| formula | case | functional | remark | result |
|---|---|---|---|---|
| gas-phase dissociation C4F10 → n-C3F7 + CF3 | parent molecule: decafluorobutane | B2GP-PLYP-D3(BJ)//ωB97X-D3(BJ) | not checked against measurements | bond cleavage energy at 0 K 3.72 eV |
| H-covered Si(110) | band of the Si-H stretch of SiH bonded to Ge and two Si (2 modes per cell) at the reacting site before the step H* + H* → H2(g) (at two bonded surface atoms (Si-H and Ge-H)), 1.3 nm² cell | r2SCAN+rVV10 | - | mean harmonic wavenumber weighted by IR intensity 2152 cm⁻¹; ν_anh (Morse estimate) 2072 cm⁻¹; harmonic frequency with H replaced by D 1547 cm⁻¹ |
| a-SiO2 with a surface OH coverage of 4.1 per nm² | reaction C4H7O2* + H* → C3H8 + CO2* at a full inhibitor layer of butanoic acid (bound by nPrCOOH + OH* → C4H7O2* + H2O; 3.4 per nm²), in-plane cell area 1.45 nm² | ωB97M-V//r2SCAN+rVV10 | r2SCAN+rVV10 missed its lab check on layers' densities and losses; one patch of a glass that a learned potential made; the gaseous product is hardly bound there; the slab has a lower form | reaction energy to the adsorbed products 2.73 eV |
| the gas-phase dissociative ionization e⁻ + As(SiMe3)Cl2 → As(SiMe3)Cl + Cl⁺ + 2 e⁻ | - | B2GP-PLYP-D3(BJ)//ωB97X-D3(BJ) | not checked against measurements | thermochemical threshold at 0 K 16.09 eV |
| amorphous indium gallium zinc oxide with an atomic ratio of In:Ga:Zn = 5:1:6 | Zn atom (bonded to 4 O at 1.95 to 1.99 Å), undefected host, quenched structure no. 4 | r2SCAN with semicore states | such values missed their lab check; a learned potential made the glass; the sign means little, as η is near 1 | C_Q(⁶⁷Zn) 13.6 MHz |
| amorphous Si3N4 slab bearing 4.3 NH2 and 4.3 NH per square nanometer of surface | etch step (*N)2SiF2 + HF(g) + NH3(g) → (*N)SiF3 + *NH + NH3(g) (HF breaking the Si-N back bond, with NH3 as the proton's relay; once the site has reacted with 1 HF), Si site with initial bond lengths Si-F 1.59, 1.61 Å and Si-N 1.73, 1.75 Å, breaking the 1.75 Å bond, 1.16 nm² cell | r2SCAN+rVV10 | its edge-sharing tetrahedra may be unusually reactive; one patch of a glass that a learned potential made; one site of one small amorphous model; the surface is metastable, as it has a lower form | equilibrium length of the product's new Si-F bond 1.61 Å; equilibrium length of the product's new N-H bond 1.02 Å |
| SiGe (F-43m) with Sb on 6.25% of the Ge sites (1.5×10²¹ cm⁻³) | ordered alloy, periodic array of neutral dopants, at the undoped r2SCAN lattice, no spin-orbit coupling | r²SCAN | the same calculation in HSE06 missed its lab check | theoretical doping-induced band gap change between the host-like band edges -0.021 eV |
| bare TiN(100) | tricarbonyl(trimethylenemethane)ruthenium adsorbed on a full inhibitor layer of bis(dimethylamino)dimethylsilane (bound by SiMe2(NMe2)2 → SiC4H12N* + C2H6N*; 1.1 per nm²), less one molecule per cell,, 1.78 nm² cell | optB88-vdW//r2SCAN+rVV10 | not checked against measurements; its electronic state is in doubt; the adsorbed precursor has a lower state, perhaps behind a barrier | E_ads of the molecule (negative = bound) -0.96 eV |